Calculated properties

r2SCAN+rVV10 with HSE06 band edges predicts that P4/nmm CaHI(001) on Fd-3m C(100) has a valence offset (film less substrate) of -0.28 eV and a conduction offset (film less substrate) of -1.67 eV. HSE predicts that the tetragonal CdSnP<sub>2</sub>(100)/tetragonal MgSiAs<sub>2</sub>(001) interface (remark: not checked against measurements) has a valence offset (film less substrate) of -0.02 eV. r2SCAN+rVV10 with HSE06 band edges predicts that the rhombohedral GeSb<sub>2</sub>Te<sub>4</sub>(0001)/cubic LaP(100) interface (remark: this method missed its lab check) has a valence offset (film less substrate) of -0.09 eV and a conduction offset (film less substrate) of -0.04 eV. r2SCAN+rVV10 with HSE06 band edges predicts that the cubic BeTe(100)/tetragonal ZnSnAs<sub>2</sub>(100) interface, fit 3 (remark: not checked against measurements) has a valence offset (film less substrate) of -0.24 eV and a conduction offset (film less substrate) of 1.50 eV. r2SCAN+rVV10 with HSE06 band edges gives the orthorhombic Ca<sub>2</sub>Ge(100)/tetragonal Ca<sub>4</sub>Bi<sub>2</sub>O(001) interface (remark: this method missed its lab check) a valence offset (film less substrate) of -0.60 eV. r2SCAN+rVV10 with HSE06 band edges gives the hexagonal MoSe<sub>2</sub>(0001)/orthorhombic InPO<sub>4</sub>(001) interface a valence offset (film less substrate) of 2.05 eV and a conduction offset (film less substrate) of -1.09 eV. r2SCAN+rVV10 with dielectric-dependent hybrid r2SCAN band edges gives P-4m2 InGaAs2(001) [zincblende (100)] on I-42d ZnGeAs2(100), fit 3 (remark: not checked against measurements) a valence offset (film less substrate) of -0.05 eV and a conduction offset (film less substrate) of -0.44 eV. r2SCAN+rVV10 with HSE06 band edges gives LiCoO2(0001) on top of FeSe2(001) a valence offset (film less substrate) of -1.13 eV and a conduction offset (film less substrate) of 1.56 eV. r2SCAN+rVV10 with HSE06 band edges gives I4mm Pb2ZrTiO6(110) [perovskite (100)] on P-4m2 AlInAs2(001) [zincblende (100)] a valence offset (film less substrate) of -2.31 eV and a conduction offset (film less substrate) of -0.60 eV. r2SCAN+rVV10 with HSE06 band edges gives the trigonal CaZn<sub>2</sub>As<sub>2</sub>(0001)/rhombohedral Ge<sub>4</sub>As<sub>2</sub>Te<sub>7</sub>(0001) interface a valence offset (film less substrate) of 0.30 eV and a conduction offset (film less substrate) of 1.39 eV. r2SCAN+rVV10 with HSE06 band edges gives the trigonal AgScSe<sub>2</sub>(10-14)/orthorhombic Cd<sub>2</sub>GeAs<sub>4</sub>(001) interface a valence offset (film less substrate) of -0.06 eV and a conduction offset (film less substrate) of 0.56 eV. r2SCAN+rVV10 with HSE06 band edges predicts that the rhombohedral Ba<sub>2</sub>NF(10-14)/cubic MgAl<sub>2</sub>O<sub>4</sub>(100) interface (remark: this method missed its lab check) has a valence offset (film less substrate) of 3.34 eV and a conduction offset (film less substrate) of -2.09 eV.